Calculated properties

crystal	space group	case	functional	remark	result
marcasite-type RuSb₂	-	-1.2% biaxial strain in the (001) plane	GGA-PBE	-	maximum first-shell Ru–neighbour separation r_max 2.663 Å; ε⊥ (normal to the (001) plane) 0.689 %
TiRu₂IrO₈	P2/m	+1.6% uniaxial strain along [100]	GGA-PBE	-	maximum first-shell Ru–neighbour separation r_max 1.999 Å; ⟨ε⊥⟩ -0.640 %
Ru₅Pt	Pmmn	-	r²SCAN	-	maximum first-shell Ru–neighbour separation r_max 2.731 Å
Ru2IrAg	Pmm2	-1% biaxial strain in the (001) plane	GGA-PBEsol	-	maximum first-shell Ru–neighbour separation r_max 2.900 Å; ε⊥ (normal to the (001) plane) 0.987 %
RuCo₄Ni₂	Cm	+1.6% biaxial strain in the (010) plane	GGA-PBEsol	-	maximum first-shell Ru–neighbour separation r_max 2.586 Å; ε⊥ (normal to the (010) plane) -0.998 %
RuCo₂PtAl₄	Cmmm	-1% biaxial strain in the (001) plane	GGA-PBEsol	-	maximum first-shell Ru–neighbour separation r_max 2.542 Å; ε⊥ (normal to the (001) plane) 1.077 %
RuCu₃Al₈	C222	-	DFT-LDA	-	maximum first-shell Ru–neighbour separation r_max 2.539 Å
VRuNb₂O₈	Immm	-1% biaxial strain in the (001) plane	GGA-PBEsol	doubtful	maximum first-shell Ru–neighbour separation r_max 2.015 Å; ε⊥ (normal to the (001) plane) 0.449 %
Ta₂Ru₂IrCo₃	C2/m	+1.5% biaxial strain in the (001) plane	GGA-PBEsol	-	maximum first-shell Ru–neighbour separation r_max 2.703 Å; ε⊥ (normal to the (001) plane) -0.845 %
Ru₂GeSi	Pmn2₁	+1% biaxial strain in the (001) plane	GGA-PBEsol	-	maximum first-shell Ru–neighbour separation r_max 2.531 Å; ε⊥ (normal to the (001) plane) -0.823 %
RuAg	Cmmm	-	GGA-PBEsol	-	maximum first-shell Ru–neighbour separation r_max 2.772 Å
RuNbO4	Cmmm	+2.4% biaxial strain in the (100) plane	GGA-PBEsol	-	maximum first-shell Ru–neighbour separation r_max 2.076 Å; ε⊥ (normal to the (100) plane) -1.307 %
BaSrRu₂O₆	Amm2	+1% biaxial strain in the (010) plane	GGA-PBEsol	-	maximum first-shell Ru–neighbour separation r_max 2.040 Å; ε⊥ (normal to the (010) plane) -0.419 %
Ru2NiAl3	Cmmm	+0.75% biaxial strain in the (001) plane	GGA-PBEsol	-	maximum first-shell Ru–neighbour separation r_max 3.027 Å; ε⊥ (normal to the (001) plane) -0.545 %
RuCo₂Si₆	Immm	at 10 GPa	GGA-PBEsol	-	maximum first-shell Ru–neighbour separation r_max 2.398 Å; volume change -4.602 %
RuCo₂NiSi₈	Cm	at 8 GPa	r²SCAN	-	maximum first-shell Ru–neighbour separation r_max 2.404 Å; volume change -3.753 %